Calculated properties

Task: estimate the r2SCAN meta-GGA result for Ba3Rh2In2 (Pbcm).
Answer: ⟨q_Bader⟩(Ba) 1.08 e, ⟨q_Bader⟩(Rh) -1.18 e and ⟨q_Bader⟩(In) -0.44 e

Q: What does r2SCAN meta-GGA give for BaLa2Rh9 (R-3m, #166)?
A: The ⟨q_Bader⟩(Ba) is 1.18 e, the ⟨q_Bader⟩(La) is 1.44 e and the ⟨q_Bader⟩(Rh) is -0.45 e.

Q: What does r2SCAN meta-GGA give for Ca3Mg3InGa2 (P-62m, #189)?
A: The ⟨q_Bader⟩(Ca) is 1.32 e, the ⟨q_Bader⟩(Mg) is 1.21 e, the ⟨q_Bader⟩(In) is -2.81 e and the ⟨q_Bader⟩(Ga) is -2.40 e.

Q: What does r²SCAN+rVV10 give for KLiTlI3 (P21/m)?
A: The ⟨q_Bader⟩(K) is 0.84 e, the ⟨q_Bader⟩(Li) is 0.89 e, the ⟨q_Bader⟩(Tl) is 0.59 e and the ⟨q_Bader⟩(I) is -0.77 e.

Task: estimate the r²SCAN+rVV10 result for C14H11ClF3N (P-1, #2).
Answer: ⟨q_Bader⟩(C) 0.19 e, ⟨q_Bader⟩(H) 0.14 e, ⟨q_Bader⟩(N) -1.36 e, ⟨q_Bader⟩(Cl) -0.79 e and ⟨q_Bader⟩(F) -0.68 e

Task: estimate the r²SCAN+rVV10 result for AgP15 (P-1, #2).
Answer: ⟨q_Bader⟩(Ag) 0.26 e and ⟨q_Bader⟩(P) -0.02 e

Q: What does r2SCAN meta-GGA give for Mg4Ir2GaSi (P-6m2, #187)?
A: The ⟨q_Bader⟩(Mg) is 1.55 e, the ⟨q_Bader⟩(Ir) is -3.19 e, the ⟨q_Bader⟩(Ga) is 0.03 e and the ⟨q_Bader⟩(Si) is 0.15 e.

Task: estimate the r2SCAN meta-GGA result for La3Ni2Sn3 (Cmcm, #63).
Answer: ⟨q_Bader⟩(La) 1.38 e, ⟨q_Bader⟩(Ni) -0.75 e and ⟨q_Bader⟩(Sn) -0.89 e

Q: What does r2SCAN meta-GGA give for Sr3MoO6 (P1)?
A: The ⟨q_Bader⟩(Sr) is 1.61 e, the ⟨q_Bader⟩(Mo) is 2.86 e and the ⟨q_Bader⟩(O) is -1.28 e.

Task: estimate the r²SCAN+rVV10 result for TlH4Cl (C2/m, #12).
Answer: ⟨q_Bader⟩(Tl) 0.76 e, ⟨q_Bader⟩(H) -0.01 e and ⟨q_Bader⟩(Cl) -0.73 e

Q: What does r²SCAN+U give for LiTl2CeBr6 (P21/c)?
A: The ⟨q_Bader⟩(Li) is 0.92 e, the ⟨q_Bader⟩(Tl) is 0.72 e, the ⟨q_Bader⟩(Ce) is 1.99 e and the ⟨q_Bader⟩(Br) is -0.72 e.

Q: What does r2SCAN meta-GGA give for Y2Pt2Ag (P4/mbm, #127)?
A: The ⟨q_Bader⟩(Y) is 1.79 e, the ⟨q_Bader⟩(Pt) is -1.58 e and the ⟨q_Bader⟩(Ag) is -0.41 e.

Q: What does r2SCAN meta-GGA give for BaSrPd4In2 (P-6m2, #187)?
A: The ⟨q_Bader⟩(Ba) is 1.27 e, the ⟨q_Bader⟩(Sr) is 1.40 e, the ⟨q_Bader⟩(Pd) is -0.79 e and the ⟨q_Bader⟩(In) is 0.25 e.

Q: What does r2SCAN meta-GGA give for Hf2RhGe (P21/m, #11)?
A: The ⟨q_Bader⟩(Hf) is 1.61 e, the ⟨q_Bader⟩(Rh) is -1.86 e and the ⟨q_Bader⟩(Ge) is -1.35 e.

Task: estimate the r²SCAN+rVV10 result for C13H14BrNO3 (C2, #5).
Answer: ⟨q_Bader⟩(C) 0.31 e, ⟨q_Bader⟩(H) 0.07 e, ⟨q_Bader⟩(O) -1.17 e, ⟨q_Bader⟩(N) -1.24 e and ⟨q_Bader⟩(Br) -0.18 e

Task: estimate the r2SCAN meta-GGA result for MgZn6Ga6 (P6/mmm).
Answer: ⟨q_Bader⟩(Mg) 1.53 e, ⟨q_Bader⟩(Zn) -0.03 e and ⟨q_Bader⟩(Ga) -0.23 e